Simulation summary

Crystal; Case; Method; Remark; Result
gas-phase abstraction Rh(EtCp)(cod) + H → Rh(cyclo[C(CH2CH2)CHCHCHCH])(cod) + H2; cod: 1,5-cyclooctadiene; transition-state theory with Eckart tunneling on PBE0-D3(BJ)//ωB97X-D3(BJ); not checked against measurements; "log10 of the bimolecular rate constant in cm³/(molecule·s) at 100 °C (high-pressure limit) -14.3; log10 of the bimolecular rate constant in cm³/(molecule·s) at 200 °C (high-pressure limit) -13.6; log10 of the bimolecular rate constant in cm³/(molecule·s) at 300 °C (high-pressure limit) -13.1; log10 of the bimolecular rate constant in cm³/(molecule·s) at 400 °C (high-pressure limit) -12.7"
gas-phase abstraction Ir(Me-amd)(CO)₂ + O → Ir(CH₃NC(CH₃)NCH₂)(CO)₂ + OH; Me-amd: N,N'-dimethylacetamidinate; transition-state theory with Eckart tunneling on ωB97M-V//ωB97X-D3(BJ); "not checked against measurements; in ωB97M-V at 300 °C it's limited by collisions, so only an upper bound; overstated, as the saddle lies below the reactants; the pair may be trapped as a complex"; "log10 of the bimolecular rate constant in cm³/(molecule·s) at 100 °C (high-pressure limit) -9.2; log10 of the bimolecular rate constant in cm³/(molecule·s) at 200 °C (high-pressure limit) -9.2; log10 of the bimolecular rate constant in cm³/(molecule·s) at 300 °C (high-pressure limit) -9.3; log10 of the bimolecular rate constant in cm³/(molecule·s) at 400 °C (high-pressure limit) -9.5"
the gas-phase silylation MoHCp(CO)3 + Si2H6 → Mo(SiH3)Cp(CO)3 + SiH4; -; transition-state theory with Eckart tunneling on PBE0-D3(BJ)//ωB97X-D3(BJ); not checked against measurements; "log10 of the bimolecular rate constant in cm³/(molecule·s) at 100 °C (high-pressure limit) -51.1; log10 of the bimolecular rate constant in cm³/(molecule·s) at 200 °C (high-pressure limit) -43.5; log10 of the bimolecular rate constant in cm³/(molecule·s) at 300 °C (high-pressure limit) -38.5; log10 of the bimolecular rate constant in cm³/(molecule·s) at 400 °C (high-pressure limit) -34.9"
gas-phase addition Mo((CH3)3CN)2Cl2 + BH3 → MoH(BH2NC(CH3)3)((CH3)3CN)Cl2; -; transition-state theory with Eckart tunneling on r2SCAN-D4//ωB97X-D3(BJ); "not checked against measurements; in ωB97M-V at 300 °C it's limited by collisions, so only an upper bound; overstated, as the saddle lies below the reactants; may be far slower at low pressure"; "log10 of the bimolecular rate constant in cm³/(molecule·s) at 100 °C (high-pressure limit) -9.2; log10 of the bimolecular rate constant in cm³/(molecule·s) at 200 °C (high-pressure limit) -9.2; log10 of the bimolecular rate constant in cm³/(molecule·s) at 300 °C (high-pressure limit) -9.1; log10 of the bimolecular rate constant in cm³/(molecule·s) at 400 °C (high-pressure limit) -9.1"
gas-phase oxidative addition of GeH₄ to Rh(Me-amd)(CO)₂ to give RhH(Me-amd)(GeH₃)(CO)₂; Me-amd: N,N'-dimethylacetamidinate; transition-state theory with Eckart tunneling on PBE0-D3(BJ)//ωB97X-D3(BJ); "the same calculation in ωB97M-V missed its lab check on rates; may be far slower at low pressure"; "log10 of the bimolecular rate constant in cm³/(molecule·s) at 100 °C (high-pressure limit) -19.1; log10 of the bimolecular rate constant in cm³/(molecule·s) at 200 °C (high-pressure limit) -18.0; log10 of the bimolecular rate constant in cm³/(molecule·s) at 300 °C (high-pressure limit) -17.2; log10 of the bimolecular rate constant in cm³/(molecule·s) at 400 °C (high-pressure limit) -16.6"
gas-phase abstraction Ti(N(CH3)2)2Cl2 + H → Ti(N(CH3)2)2Cl + HCl; -; transition-state theory with Eckart tunneling on ωB97M-V//ωB97X-D3(BJ); "not checked against measurements; a lower saddle may exist"; "log10 of the bimolecular rate constant in cm³/(molecule·s) at 100 °C (high-pressure limit) -16.8; log10 of the bimolecular rate constant in cm³/(molecule·s) at 200 °C (high-pressure limit) -15.9; log10 of the bimolecular rate constant in cm³/(molecule·s) at 300 °C (high-pressure limit) -15.1; log10 of the bimolecular rate constant in cm³/(molecule·s) at 400 °C (high-pressure limit) -14.5"
the gas-phase ligand exchange MoH3Cl + SiH4 → MoH4 + SiH3Cl; -; transition-state theory with Eckart tunneling on PW6B95-D3(BJ)//ωB97X-D3(BJ); not checked against measurements; "log10 of the bimolecular rate constant in cm³/(molecule·s) at 100 °C (high-pressure limit) -21.9; log10 of the bimolecular rate constant in cm³/(molecule·s) at 200 °C (high-pressure limit) -19.9; log10 of the bimolecular rate constant in cm³/(molecule·s) at 300 °C (high-pressure limit) -18.5; log10 of the bimolecular rate constant in cm³/(molecule·s) at 400 °C (high-pressure limit) -17.6"
exchange reaction Ti(CH₃)₂I₂(g) + Al(CH₃)₃(g) → Ti(CH₃)₃I(g) + Al(CH₃)₂I(g); -; transition-state theory with Eckart tunneling on PW6B95-D3(BJ)//ωB97X-D3(BJ); "not checked against measurements; a lower saddle may exist; part of the path wasn't followed, so the barrier may be higher"; "log10 of the bimolecular rate constant in cm³/(molecule·s) at 100 °C (high-pressure limit) -18.2; log10 of the bimolecular rate constant in cm³/(molecule·s) at 200 °C (high-pressure limit) -17.6; log10 of the bimolecular rate constant in cm³/(molecule·s) at 300 °C (high-pressure limit) -17.2; log10 of the bimolecular rate constant in cm³/(molecule·s) at 400 °C (high-pressure limit) -16.9"
gas-phase oxidative addition CuCp + CH3CH2I → Cu(C2H5)CpI; -; transition-state theory with Eckart tunneling on PBE0-D3(BJ)//ωB97X-D3(BJ); "the same calculation in ωB97M-V missed its lab check on rates; overstated, as the saddle lies below the reactants; may be far slower at low pressure; backside and radical paths weren't searched"; "log10 of the bimolecular rate constant in cm³/(molecule·s) at 100 °C (high-pressure limit) -9.6; log10 of the bimolecular rate constant in cm³/(molecule·s) at 200 °C (high-pressure limit) -9.6; log10 of the bimolecular rate constant in cm³/(molecule·s) at 300 °C (high-pressure limit) -9.9; log10 of the bimolecular rate constant in cm³/(molecule·s) at 400 °C (high-pressure limit) -10.4"
protonolysis reaction Al(CH₃)₂Cl(g) + HBr(g) → Al(CH₃)BrCl(g) + CH₄(g); -; transition-state theory with Eckart tunneling on r2SCAN-D4//ωB97X-D3(BJ); the same calculation in ωB97M-V missed its lab check on rates; "log10 of the bimolecular rate constant in cm³/(molecule·s) at 100 °C (high-pressure limit) -12.2; log10 of the bimolecular rate constant in cm³/(molecule·s) at 200 °C (high-pressure limit) -12.3; log10 of the bimolecular rate constant in cm³/(molecule·s) at 300 °C (high-pressure limit) -12.4; log10 of the bimolecular rate constant in cm³/(molecule·s) at 400 °C (high-pressure limit) -12.4"
gas-phase protolysis Cu(dmap)2 + (CH3)2NNH2 → Cu(CH3N(CH3)NH)(dmap) + Hdmap; Hdmap: 1-dimethylamino-2-propanol, dmap: 1-dimethylamino-2-propoxide; transition-state theory with Eckart tunneling on r2SCAN-D4//ωB97X-D3(BJ); the same calculation in ωB97M-V missed its lab check on rates; "log10 of the bimolecular rate constant in cm³/(molecule·s) at 100 °C (high-pressure limit) -18.8; log10 of the bimolecular rate constant in cm³/(molecule·s) at 200 °C (high-pressure limit) -18.0; log10 of the bimolecular rate constant in cm³/(molecule·s) at 300 °C (high-pressure limit) -17.7; log10 of the bimolecular rate constant in cm³/(molecule·s) at 400 °C (high-pressure limit) -17.4"
the gas-phase ligand exchange SiH3N(CH3)2 + SiF4 → SiH2FN(CH3)2 + SiHF3; -; transition-state theory with Eckart tunneling on r2SCAN-D4//ωB97X-D3(BJ); not checked against measurements; "log10 of the bimolecular rate constant in cm³/(molecule·s) at 100 °C (high-pressure limit) -32.0; log10 of the bimolecular rate constant in cm³/(molecule·s) at 200 °C (high-pressure limit) -28.4; log10 of the bimolecular rate constant in cm³/(molecule·s) at 300 °C (high-pressure limit) -25.9; log10 of the bimolecular rate constant in cm³/(molecule·s) at 400 °C (high-pressure limit) -24.2"
gas-phase reaction Hf(CH3O)(MeCp)2(CH3) + cyclo[OSiH2OSiH2] → Hf(OSiH2OSiH2(cyclo[C(CH3)CHCHCHCH]))(CH3O)(MeCp)(CH3); "second reactant: a molecular model of a siloxane ring of two Si; surface modeled: silica"; transition-state theory with Eckart tunneling on PW6B95-D3(BJ)//ωB97X-D3(BJ); not checked against measurements; "log10 of the bimolecular rate constant in cm³/(molecule·s) at 100 °C (high-pressure limit) -25.1; log10 of the bimolecular rate constant in cm³/(molecule·s) at 200 °C (high-pressure limit) -23.0; log10 of the bimolecular rate constant in cm³/(molecule·s) at 300 °C (high-pressure limit) -21.6; log10 of the bimolecular rate constant in cm³/(molecule·s) at 400 °C (high-pressure limit) -20.7"
exchange reaction W(CH₃)₆(g) + SiH₂Cl₂(g) → W(CH₃)₅Cl(g) + SiH₂ClCH₃(g); -; transition-state theory with Eckart tunneling on PBE0-D3(BJ)//ωB97X-D3(BJ); not checked against measurements; "log10 of the bimolecular rate constant in cm³/(molecule·s) at 100 °C (high-pressure limit) -35.0; log10 of the bimolecular rate constant in cm³/(molecule·s) at 200 °C (high-pressure limit) -31.1; log10 of the bimolecular rate constant in cm³/(molecule·s) at 300 °C (high-pressure limit) -28.5; log10 of the bimolecular rate constant in cm³/(molecule·s) at 400 °C (high-pressure limit) -26.6"
gas-phase abstraction pathway from SiCl(CH₃)₃ + O to SiCl(CH₂)(CH₃)₂ + OH; -; transition-state theory with Eckart tunneling on PBE0-D3(BJ)//ωB97X-D3(BJ); -; "log10 of the bimolecular rate constant in cm³/(molecule·s) at 100 °C (high-pressure limit) -12.2; log10 of the bimolecular rate constant in cm³/(molecule·s) at 200 °C (high-pressure limit) -12.1; log10 of the bimolecular rate constant in cm³/(molecule·s) at 300 °C (high-pressure limit) -12.0; log10 of the bimolecular rate constant in cm³/(molecule·s) at 400 °C (high-pressure limit) -11.9"
the gas-phase protolysis In(CH3)2Cl + HCl → In(CH3)Cl2 + CH4; -; transition-state theory with Eckart tunneling on ωB97M-V//ωB97X-D3(BJ); this method missed its lab check on rates; "log10 of the bimolecular rate constant in cm³/(molecule·s) at 100 °C (high-pressure limit) -18.4; log10 of the bimolecular rate constant in cm³/(molecule·s) at 200 °C (high-pressure limit) -17.3; log10 of the bimolecular rate constant in cm³/(molecule·s) at 300 °C (high-pressure limit) -16.5; log10 of the bimolecular rate constant in cm³/(molecule·s) at 400 °C (high-pressure limit) -15.9"
gas-phase abstraction Ir(Me-amd)(CO)₂ + O → Ir(CH₃NC(CH₂)NCH₃)(CO)₂ + OH; Me-amd: N,N'-dimethylacetamidinate; transition-state theory with Eckart tunneling on PBE0-D3(BJ)//ωB97X-D3(BJ); "not checked against measurements; overstated, as the saddle lies below the reactants"; "log10 of the bimolecular rate constant in cm³/(molecule·s) at 100 °C (high-pressure limit) -11.0; log10 of the bimolecular rate constant in cm³/(molecule·s) at 200 °C (high-pressure limit) -11.5; log10 of the bimolecular rate constant in cm³/(molecule·s) at 300 °C (high-pressure limit) -11.8; log10 of the bimolecular rate constant in cm³/(molecule·s) at 400 °C (high-pressure limit) -12.0"
gas-phase silylation MoH2(EtCp)2 + SiH4 → MoH2(EtCp)(SiH3) + EtCpH; EtCpH: 1-ethylcyclopentadiene; transition-state theory with Eckart tunneling on PW6B95-D3(BJ)//ωB97X-D3(BJ); "not checked against measurements; part of the path wasn't followed, so the barrier may be higher; needs a change of spin, so may be far slower"; "log10 of the HPL rate coefficient (cm³ molecule⁻¹ s⁻¹) on the singlet PES at 100 °C -42.7; log10 of the HPL rate coefficient (cm³ molecule⁻¹ s⁻¹) on the singlet PES at 200 °C -34.8; log10 of the HPL rate coefficient (cm³ molecule⁻¹ s⁻¹) on the singlet PES at 300 °C -29.8; log10 of the HPL rate coefficient (cm³ molecule⁻¹ s⁻¹) on the singlet PES at 400 °C -27.0"
protonolysis reaction Al(CH₃)₂Cl(g) + HBr(g) → Al(CH₃)₂Br(g) + HCl(g); -; transition-state theory with Eckart tunneling on PBE0-D3(BJ)//ωB97X-D3(BJ); "the same calculation in ωB97M-V missed its lab check on rates; overstated, as the saddle lies below the reactants"; "log10 of the bimolecular rate constant in cm³/(molecule·s) at 100 °C (high-pressure limit) -10.4; log10 of the bimolecular rate constant in cm³/(molecule·s) at 200 °C (high-pressure limit) -11.0; log10 of the bimolecular rate constant in cm³/(molecule·s) at 300 °C (high-pressure limit) -11.3; log10 of the bimolecular rate constant in cm³/(molecule·s) at 400 °C (high-pressure limit) -11.5"
gas-phase reaction (EtCp)Rh(CO)₂ + CH₃OH → Rh(CH₃O)(CO)₂ + EtCpH; EtCpH: 1-ethylcyclopentadiene; transition-state theory with Eckart tunneling on ωB97M-V//ωB97X-D3(BJ); this method missed its lab check on rates; "log10 of the bimolecular rate constant in cm³/(molecule·s) at 100 °C (high-pressure limit) -33.3; log10 of the bimolecular rate constant in cm³/(molecule·s) at 200 °C (high-pressure limit) -27.9; log10 of the bimolecular rate constant in cm³/(molecule·s) at 300 °C (high-pressure limit) -24.7; log10 of the bimolecular rate constant in cm³/(molecule·s) at 400 °C (high-pressure limit) -23.0"
protonolysis reaction WH₃Cl₃(g) + H₂(g) → WH₄Cl₂(g) + HCl(g); -; transition-state theory with Eckart tunneling on CCSD(T)//ωB97X-D3(BJ); "the same calculation in ωB97M-V missed its lab check on rates; a lower saddle may exist; its basis overbinds saddles with such heavy atoms, so the barrier is probably too low"; "log10 of the bimolecular rate constant in cm³/(molecule·s) at 100 °C (high-pressure limit) -29.5; log10 of the bimolecular rate constant in cm³/(molecule·s) at 200 °C (high-pressure limit) -25.7; log10 of the bimolecular rate constant in cm³/(molecule·s) at 300 °C (high-pressure limit) -23.2; log10 of the bimolecular rate constant in cm³/(molecule·s) at 400 °C (high-pressure limit) -21.5"
the gas-phase oxidative addition Ir(EtCp)(CO) + H2O → IrH(EtCp)(OH)(CO); -; transition-state theory with Eckart tunneling on PW6B95-D3(BJ)//ωB97X-D3(BJ); "the same calculation in ωB97M-V missed its lab check on rates; needs a change of spin, so may be far slower; another path, which needs no crossing of spins, may set the rate; overstated, as the saddle lies below the reactants; may be far slower at low pressure; strong spin-orbit coupling is left out"; "log10 of the HPL rate coefficient (cm³ molecule⁻¹ s⁻¹) on the singlet PES at 100 °C -11.4; log10 of the HPL rate coefficient (cm³ molecule⁻¹ s⁻¹) on the singlet PES at 200 °C -12.0; log10 of the HPL rate coefficient (cm³ molecule⁻¹ s⁻¹) on the singlet PES at 300 °C -12.4; log10 of the HPL rate coefficient (cm³ molecule⁻¹ s⁻¹) on the singlet PES at 400 °C -12.7"
protonolysis reaction SiHFI₂(g) + HF(g) → SiF₂I₂(g) + H₂(g); -; transition-state theory with Eckart tunneling on CCSD(T)//ωB97X-D3(BJ); "the same calculation in ωB97M-V missed its lab check on rates; its basis overbinds saddles with such heavy atoms, so the barrier is probably too low"; "log10 of the bimolecular rate constant in cm³/(molecule·s) at 100 °C (high-pressure limit) -33.7; log10 of the bimolecular rate constant in cm³/(molecule·s) at 200 °C (high-pressure limit) -29.4; log10 of the bimolecular rate constant in cm³/(molecule·s) at 300 °C (high-pressure limit) -26.6; log10 of the bimolecular rate constant in cm³/(molecule·s) at 400 °C (high-pressure limit) -24.6"
gas-phase silylation Sc(Me-amd)Cp2 + SiH4 → Sc(SiH3)Cp2 + HMe-amd; HMe-amd: N,N'-dimethylacetamidine, Me-amd: N,N'-dimethylacetamidinate; transition-state theory with Eckart tunneling on PBE0-D3(BJ)//ωB97X-D3(BJ); not checked against measurements; "log10 of the bimolecular rate constant in cm³/(molecule·s) at 100 °C (high-pressure limit) -30.2; log10 of the bimolecular rate constant in cm³/(molecule·s) at 200 °C (high-pressure limit) -26.0; log10 of the bimolecular rate constant in cm³/(molecule·s) at 300 °C (high-pressure limit) -23.8; log10 of the bimolecular rate constant in cm³/(molecule·s) at 400 °C (high-pressure limit) -22.3"
gas-phase oxygen transfer Rh(acac) + N2O → RhO(acac) + N2; acac: acetylacetonate; transition-state theory with Eckart tunneling on PBE0-D3(BJ)//ωB97X-D3(BJ); "the same calculation in ωB97M-V missed its lab check on rates; a ground state's spin is unsure; a lower saddle may exist; a far lower saddle may exist"; "log10 of the bimolecular rate constant in cm³/(molecule·s) at 100 °C (high-pressure limit) -14.4; log10 of the bimolecular rate constant in cm³/(molecule·s) at 200 °C (high-pressure limit) -14.3; log10 of the bimolecular rate constant in cm³/(molecule·s) at 300 °C (high-pressure limit) -14.2; log10 of the bimolecular rate constant in cm³/(molecule·s) at 400 °C (high-pressure limit) -14.1"
oxidative addition reaction MoCl₄ + H₂S → MoH(SH)Cl₄ in the gas phase; -; transition-state theory with Eckart tunneling on ωB97M-V//ωB97X-D3(BJ); "this method missed its lab check on rates; needs a change of spin, so may be far slower; another path, which needs no crossing of spins, may set the rate; may be far slower at low pressure"; "log10 of the HPL rate coefficient (cm³ molecule⁻¹ s⁻¹) on the singlet PES at 100 °C -33.5; log10 of the HPL rate coefficient (cm³ molecule⁻¹ s⁻¹) on the singlet PES at 200 °C -29.3; log10 of the HPL rate coefficient (cm³ molecule⁻¹ s⁻¹) on the singlet PES at 300 °C -26.6; log10 of the HPL rate coefficient (cm³ molecule⁻¹ s⁻¹) on the singlet PES at 400 °C -24.6"
gas-phase reaction of In(CH₃)₃ with (CH₃)₃CNH₂ to form In((CH₃)₃CNH)(CH₃)₂ by proton transfer and CH₄ elimination; -; transition-state theory with Eckart tunneling on ωB97M-V//ωB97X-D3(BJ); this method missed its lab check on rates; "log10 of the bimolecular rate constant in cm³/(molecule·s) at 100 °C (high-pressure limit) -24.3; log10 of the bimolecular rate constant in cm³/(molecule·s) at 200 °C (high-pressure limit) -22.6; log10 of the bimolecular rate constant in cm³/(molecule·s) at 300 °C (high-pressure limit) -21.4; log10 of the bimolecular rate constant in cm³/(molecule·s) at 400 °C (high-pressure limit) -20.5"
gas-phase protolysis Cu(dmap)2 + N2H4 → Cu(NH2NH)(dmap) + Hdmap; Hdmap: 1-dimethylamino-2-propanol, dmap: 1-dimethylamino-2-propoxide; transition-state theory with Eckart tunneling on PW6B95-D3(BJ)//ωB97X-D3(BJ); the same calculation in ωB97M-V missed its lab check on rates; "log10 of the bimolecular rate constant in cm³/(molecule·s) at 100 °C (high-pressure limit) -20.4; log10 of the bimolecular rate constant in cm³/(molecule·s) at 200 °C (high-pressure limit) -19.1; log10 of the bimolecular rate constant in cm³/(molecule·s) at 300 °C (high-pressure limit) -18.3; log10 of the bimolecular rate constant in cm³/(molecule·s) at 400 °C (high-pressure limit) -17.7"
gas-phase reaction Ru(cyclo[CHCHCHCHN])(EtCp) + Si(NH2)4 → Ru(cyclo[CHCHCHCHN])(NH2) + Si(NH2)3(cyclo[C(CH2CH3)CHCHCHCH]); "second reactant: a molecular model of an amino group; surface modeled: silicon nitride"; transition-state theory with Eckart tunneling on ωB97M-V//ωB97X-D3(BJ); not checked against measurements; "log10 of the bimolecular rate constant in cm³/(molecule·s) at 100 °C (high-pressure limit) -57.7; log10 of the bimolecular rate constant in cm³/(molecule·s) at 200 °C (high-pressure limit) -47.3; log10 of the bimolecular rate constant in cm³/(molecule·s) at 300 °C (high-pressure limit) -41.6; log10 of the bimolecular rate constant in cm³/(molecule·s) at 400 °C (high-pressure limit) -37.8"
gas-phase oxygen transfer WCp2 + N2O → WOCp2 + N2; -; transition-state theory with Eckart tunneling on r2SCAN-D4//ωB97X-D3(BJ); "the same calculation in ωB97M-V missed its lab check on rates; spin-contaminated; needs a change of spin, so may be far slower; strong spin-orbit coupling is left out; a far lower saddle may exist"; "log10 of the HPL rate coefficient (cm³ molecule⁻¹ s⁻¹) on the singlet PES at 100 °C -20.6; log10 of the HPL rate coefficient (cm³ molecule⁻¹ s⁻¹) on the singlet PES at 200 °C -19.1; log10 of the HPL rate coefficient (cm³ molecule⁻¹ s⁻¹) on the singlet PES at 300 °C -18.1; log10 of the HPL rate coefficient (cm³ molecule⁻¹ s⁻¹) on the singlet PES at 400 °C -17.4"
gas-phase protonolysis MoO₂F₂ + (CH₃)₂NNH₂ → MoO₂(CH₃N(CH₃)NH)F + HF; -; transition-state theory with Eckart tunneling on ωB97M-V//ωB97X-D3(BJ); this method missed its lab check on rates; "log10 of the bimolecular rate constant in cm³/(molecule·s) at 100 °C (high-pressure limit) -16.1; log10 of the bimolecular rate constant in cm³/(molecule·s) at 200 °C (high-pressure limit) -15.9; log10 of the bimolecular rate constant in cm³/(molecule·s) at 300 °C (high-pressure limit) -15.8; log10 of the bimolecular rate constant in cm³/(molecule·s) at 400 °C (high-pressure limit) -15.7"
oxidative addition reaction Ru(C₆H₆) + CH₄ → RuH(C₆H₆)(CH₃) in the gas phase; -; transition-state theory with Eckart tunneling on ωB97M-V//ωB97X-D3(BJ) (ωB97X-V for some structures); "this method missed its lab check on rates; spin-contaminated; a lower saddle may exist; needs a change of spin, so may be far slower; a far lower saddle may exist; may be far slower at low pressure; a path in another spin may be far faster"; "log10 of the HPL rate coefficient (cm³ molecule⁻¹ s⁻¹) on the singlet PES at 100 °C -15.4; log10 of the HPL rate coefficient (cm³ molecule⁻¹ s⁻¹) on the singlet PES at 200 °C -14.8; log10 of the HPL rate coefficient (cm³ molecule⁻¹ s⁻¹) on the singlet PES at 300 °C -14.4; log10 of the HPL rate coefficient (cm³ molecule⁻¹ s⁻¹) on the singlet PES at 400 °C -14.0"